thermal ALD of TiSi2 on Si/Ti-terminated C54-TiSi2(131) (axes a < b < c) from Ti(CH3)2Cp2, then SiH3Cl, doses: 10 Pa for 2 s then 100 Pa for 10 s, with 5 s purges by a mean-field microkinetic model on rev-vdW-DF2 (worse than guessing on published processes) (remark: this model missed its lab check; the model has no sink for the precursor's carbon, so any that stays limits growth; saturation is unsure, as dense layers rebuild the surface; no growth of TiSi2, with solid SiC favoured; that may be false, as this functional puts deposition too far uphill) → net Si growth per cycle (100 °C) 0.00 atoms/nm², net Ti growth per cycle (100 °C) 0.00 atoms/nm², net Si growth per cycle (200 °C) 0.00 atoms/nm², net Ti growth per cycle (200 °C) 0.00 atoms/nm², net Si growth per cycle (400 °C) 0.00 atoms/nm², net Ti growth per cycle (400 °C) 0.00 atoms/nm²